Simulation summary

1. WAlO4 (space group Cmmm), Re substituting for W (Re_W), 1 out of 4: WC cell spin magnetic moment 0.996 μB
2. BaW2O6 (space group C2/m), V substituting for W, 1 in 8: optB88-vdW cell spin magnetic moment 1 μB, largest single-site spin moment (m_max) 0.810 μB
3. Na2CuAs (space group Cmcm), neutral Cu vacancy (V_Cu), 32 atoms/cell: mBJ (remark: doubtful) cell spin magnetic moment 0.333 μB, largest single-site spin moment (m_max) 0.049 μB
4. CrS2 (space group Pa-3), Cl substituting for S (Cl_S), Cl doping level: 12.5%: HSEsol cell spin magnetic moment 9.002 μB, largest single-site spin moment (m_max) 3.028 μB